First-principles data

Ca4Ag2ZnGa [R-3m, rhombohedral] | WC | density of states N(E) averaged over approximately E_F ± 0.2 eV 0.563 states/eV per atom
Sc3Co2Ga [P4/mmm, tetragonal] | PBEsol | density of states N(E) averaged over approximately E_F ± 0.4 eV 0.562 states/eV per atom | spin polarization ratio near the Fermi energy 10.68 % | maximum local spin moment 0.515 μ_B